Calculated properties

When a Si dangling bond back-bonded to three Si atoms near the HfSiO₄/Si(001) interface (0.5 Å into the Si from interface 2, the lower (001) face of Si against HfSiO4, total charge 0, reaction: Si• + HF → Si-F + H) is calculated with r2SCAN (remark: one path at one site in one model; the released atom ends up bonded, not free; not checked against measurements), the relative energy of the initial state (zero: separated neutral dangling bond and HF gas molecule) is -0.41 eV, the energy of the transition state with respect to the neutral dangling bond plus free HF is 1.00 eV and the final-state energy on the reaction path, measured from the unreacted neutral dangling bond and isolated HF is -0.69 eV.